Computed values

| Crystal | Theory | Result |
|---|---|---|
| 10^18.5 cm⁻³ Cu-doped CdTe from growth at 700 °C and anion share 1 | VASP (PBEsol with hybrid band edges) | log₁₀ of the valence-band hole concentration in cm⁻³ 17.38; acceptor ionization energy E_A 0.143 eV; solid solubility as log10(atoms/cm³) 18.90; chemical potential excess over saturation -0.0896 eV |
| WSe2, doped with 10^18.8 cm⁻³ As, grown at 1025 °C with anion share 0.25 | Our DFT code (r²SCAN) | log₁₀ of the valence-band hole concentration in cm⁻³ 18.37; acceptor ionization energy E_A 0.0903 eV; chemical potential excess over saturation -0.474 eV |
| 10^20.6 cm⁻³ Nb-doped WS2 from growth at 1100 °C and anion share 0.8 | VASP (PBEsol) | log₁₀ of the valence-band hole concentration in cm⁻³ 20.60; acceptor ionization energy E_A 0.110 eV; chemical potential excess over saturation -0.258 eV |
| 10^20.65 cm⁻³ Be-doped GaAs from growth at 900 °C and anion share 0.7 | VASP (PBEsol with hybrid band edges) | log₁₀ of the valence-band hole concentration in cm⁻³ 20.29; chemical potential excess over saturation 0.0368 eV |
| Al-doped 4H-SiC (N_Al = 10^20.25 cm⁻³, T_growth = 1750 °C, anion share = 0.8) | VASP (PBEsol with hybrid band edges) | log₁₀ of the valence-band hole concentration in cm⁻³ 17.48; acceptor ionization energy E_A 0.354 eV; log10 of the compensating charge density in cm⁻³ 18.61; chemical potential excess over saturation 0.358 eV |
| 10^19.7 cm⁻³ Na-doped SnS from growth at 300 °C and anion share 1 | VASP (PBEsol with hybrid band edges) | log₁₀ of the valence-band hole concentration in cm⁻³ 19.70; acceptor ionization energy E_A 0.00140 eV; log10 of the compensating charge density in cm⁻³ 13.05; chemical potential excess over saturation -0.00125 eV |
| MoTe2, doped with 10^20.7 cm⁻³ Nb, grown at 800 °C with anion share 0.6 | HSE06 defect energies with mass action | log₁₀ of the valence-band hole concentration in cm⁻³ 20.70; solid solubility as log10(atoms/cm³) 21.03; chemical potential excess over saturation -0.155 eV |
| 10^20.3 cm⁻³ Ga-doped Ge–10 at.% Si grown at a temperature of 900 °C | Our DFT code (r²SCAN) | log₁₀ of the valence-band hole concentration in cm⁻³ 20.30; acceptor ionization energy E_A 0.0116 eV; solid solubility as log10(atoms/cm³) 20.92 |